We ran r²SCAN on the (100) face of KAuBr₃ in C2/m (film thickness 5.4 Å) and found that its surface energy per unit area is 0.16 J m⁻². We ran BEEF-vdW on the (110) surface of Rh5Ni in P4/mmm (5.7 Å film) (remark: doubtful: it includes the strain energy of another functional's geometry) and found that its surface energy per unit area is 2.27 J m⁻². We ran HSE06 on the (100) face of MgGaNO in Pca2₁ (film thickness 11.2 Å) and found that its surface energy per unit area is 1.60 J m⁻². We ran EAM (force field) on the (010) face of CoPdNi₃ in Cm (film thickness 6.4 Å) and found that its surface energy per unit area is 1.95 J m⁻². When the (001) face of RhAsS in P2₁3 (film thickness 11.5 Å) is calculated with sX-LDA (remark: doubtful: it includes the strain energy of another functional's geometry), the surface energy per unit area is 1.40 J m⁻². We ran HSE06 on the (100) face of NbW₂Mo₄ in I4mm (film thickness 6.3 Å) (remark: doubtful: it includes the strain energy of another functional's geometry) and found that its surface energy per unit area is 3.82 J m⁻². We ran PBEsol on the (112̄0) face of ordered Mg₀.₄Cd₀.₂Zn₀.₄Se in R3m (film thickness 6.2 Å) and found that its surface energy per unit area is 0.44 J m⁻². We ran PET-MAD-S 1.6+D3(BJ) (machine-learned potential) on the (10-10) surface of CsK2At3 in P-3m1 (9.0 Å film) and found that its surface energy per unit area is 0.26 J m⁻². When the (100) face of Li₄CuNBr₂ in Immm (film thickness 3.6 Å) is calculated with PET-OMAD-S (machine-learned potential), the surface energy per unit area is 0.66 J m⁻². We ran LDA on the (100) surface of Ba4Sr2Ca3 in C2/m (9.4 Å film) (remark: doubtful: it includes the strain energy of another functional's geometry) and found that its surface energy per unit area is 0.45 J m⁻². We ran HSE06 on the (100) face of Zn₂Ga₂Al₃ in C2/m (film thickness 22.8 Å) (remark: doubtful: it includes the strain energy of another functional's geometry) and found that its surface energy per unit area is 0.79 J m⁻². We ran PET-MAD-S 1.6 (machine-learned potential) on the (100) face of ordered Cd₀.₂Zn₀.₈S₀.₈Se₀.₂ in I4̄m2 (film thickness 7.8 Å) and found that its surface energy per unit area is 0.48 J m⁻². We ran PBEsol on the (101) face of Cu₂ZrF₈ in I422 (film thickness 4.7 Å) and found that its surface energy per unit area is 0.34 J m⁻². We ran HISS on the (010) face of ScPtGaAl in Cmc2₁ (film thickness 9.7 Å) (remark: doubtful: it includes the strain energy of another functional's geometry) and found that its surface energy per unit area is 1.64 J m⁻². When the (001) face of Ti₂AlO₅ in Cmcm (film thickness 14.5 Å) is calculated with LDA (remark: doubtful: it includes the strain energy of another functional's geometry), the surface energy per unit area is 1.83 J m⁻². We ran HSE06 on the (101̄0) face of Ti₂Rh₃Cu in P3̄m1 (film thickness 3.7 Å) (remark: doubtful: it includes the strain energy of another functional's geometry) and found that its surface energy per unit area is 2.40 J m⁻². We ran PBEsol on the (112̄0) face of beta-uranium disilicide (film thickness 8.0 Å) and found that its surface energy per unit area is 1.54 J m⁻². We ran r²SCAN on the (112̄0) face of Ti₂Cr₂CN₃ in R3̄m (film thickness 7.4 Å) (remark: doubtful: it includes the strain energy of another functional's geometry) and found that its surface energy per unit area is 2.87 J m⁻². We ran r²SCAN+D3(BJ)-ATM on the (001) face of NbRuP in Pnma (film thickness 14.3 Å) and found that its surface energy per unit area is 3.04 J m⁻². When the (100) surface of SrAg4Ge2 in Cmmm (4.4 Å film) is calculated with HSE06 (remark: doubtful: it includes the strain energy of another functional's geometry), the surface energy per unit area is 0.85 J m⁻². We ran LDA on the (10-11) surface of Li2TeF6 in P-31m (9.6 Å film) (remark: doubtful: it includes the strain energy of another functional's geometry) and found that its surface energy per unit area is 0.49 J m⁻². When the (010) face of ordered In₀.₄Al₀.₆P₀.₈Sb₀.₂ in Cm (film thickness 8.2 Å) is calculated with HSE06, the surface energy per unit area is 0.71 J m⁻². We ran PBEsol on the (001) face of PdIn in P2₁3 (film thickness 5.2 Å) and found that its surface energy per unit area is 1.06 J m⁻². We ran HISS on the (010) face of Y₄AlCl₅ in C2/m (film thickness 3.7 Å) (remark: doubtful: it includes the strain energy of another functional's geometry) and found that its surface energy per unit area is 0.53 J m⁻². We ran HSE06 on the (110) face of Ba₂PoMnO₆ in Fm3̄m (film thickness 11.6 Å) (remark: not the ground state; doubtful: it includes the strain energy of another functional's geometry) and found that its surface energy per unit area is 0.98 J m⁻². When the (001) face of Ti₃Rh in Cmcm (film thickness 13.1 Å) is calculated with r²SCAN, the surface energy per unit area is 2.19 J m⁻². When the (100) face of BaZn₂Sb₂ in P4/nmm (film thickness 7.6 Å) is calculated with r²SCAN, the surface energy per unit area is 0.42 J m⁻². When the (100) face of CoAu₃Cu₂Sn₆ in C2/m (film thickness 13.0 Å) is calculated with PBEsol, the surface energy per unit area is 0.99 J m⁻². We ran r²SCAN+SOC on the (101) face of PdSe (palladium(II) selenide) in P4₂/mmc (film thickness 9.5 Å) (remark: doubtful: it includes the strain energy of another functional's geometry) and found that its surface energy per unit area is 0.59 J m⁻². We ran BEEF-vdW on the (100) face of ordered PbSnSe₀.₅Te₁.₅ in C2/m (film thickness 21.8 Å) (remark: doubtful: it includes the strain energy of another functional's geometry) and found that its surface energy per unit area is 0.35 J m⁻². When the (110) face of CaYRh₂ in P4/mmm (film thickness 4.8 Å) is calculated with HSE03 (remark: doubtful: it includes the strain energy of another functional's geometry), the surface energy per unit area is 1.08 J m⁻². We ran SCAN on the (110) surface of In2GeS in I-42d (8.5 Å film) (remark: doubtful: it includes the strain energy of another functional's geometry) and found that its surface energy per unit area is 0.50 J m⁻².